Simulation summary

[PBEsol] PtNi2, (001) film, about 12 Å thick ({110} on the underlying cubic axes), with Pd for the outermost Ni: work function Φ = 4.98 eV
[PBEsol] Al1 N1 [Fm-3m], (110) face, t_film = 7.2 Å: surface energy per unit area = 3.53 J/m^2
[vdW-DF-C09] AuCu4 [R-3m], (10-11) surface, 9.2 Å film: density of states within about 0.2 eV of the Fermi energy = 0.285 states/eV per atom
[PBE+D3] rhombohedral LaAlO3 [R-3c], (11-20) surface, 8.0 Å film (remark: doubtful: it includes the strain energy of another functional's geometry): surface energy per unit area = 1.79 J/m^2
[LDA] Ga1 In1 N3 Sc1 [P3m1]: calculated max. energy gap near E_F = 0.897 eV, calculated HOMO-LUMO gap = 0.897 eV
[EAM (force field)] Al3 Co1 Ni2 [P-3m1]: average volume per atom = 11.5 A^3/atom
[PBE+D3(BJ)] CsRbH2 [R-3m], (11-20) surface, 6.6 Å film: ionization potential (IP) = 2.58 eV
[PBE] Mg1 S3 Zn2 [P3m1], Te dopant on a S site (Te_S) (site 5 of 6), 1 in every 24 substituted (remark: doubtful: it includes the strain energy of another functional's geometry): ΔE_sub = 1.81 eV
[r²SCAN] GeSc2SeTe3 [Imm2] (remark: doubtful: it includes the strain energy of another functional's geometry): formation energy per atom = -1.02 eV atom⁻¹
[PET-OMat-S (machine-learned potential)] Mn2AlB2 MAB phase [Cmmm], Fe substituting for Mn, 1 in 10: ΔE_sub = 0.37 eV
[LAK] Al1 B4 Mg1 [Immm], Ga dopant on an Al site (Ga_Al), 1 in every 4 substituted: density of states within about 0.4 eV of the Fermi energy = 0.124 states/eV per atom
[PBEsol] Hf3 N6 Ti1 Zr2 [C2/m], (100) face, t_film = 14.2 Å: surface energy per unit area = 2.94 J/m^2
[PET-OMat-S+D3(BJ) (machine-learned potential)] Ga1 N3 Y2 [R3]: average volume per atom = 15.4 A^3/atom
[SevenNet-0 (machine-learned potential)] Mg1 Pb4 Se3 Te2 [Cm]: formation energy per atom = -0.60 eV atom⁻¹
[LDA] Ge1 Si1 W1 [Pmmn], (010) face, t_film = 8.1 Å: work function Φ = 4.70 eV
[SevenNet-0 (machine-learned potential)] InGa3O6 [R3], neutral In interstitial, 40-atom cell, from the pure elements: E_f = 5.53 eV